## Al5Ga2As2Sb5 (R3m)
LDA results
remark: doubtful: the gap is so narrow that the bands may be inverted
directional harmonic mean hole mass ⟨1/mh*⟩⁻¹: 0.127 m_e

## GaB4P4Sb (I-4)
GGA-PBEsol results
directional harmonic mean hole mass ⟨1/mh*⟩⁻¹: 0.358 m_e
GH: 111.5 GPa
Young's modulus (Voigt–Reuss–Hill average): 262.1 GPa
C11: 264.0 GPa
C12: 58.29 GPa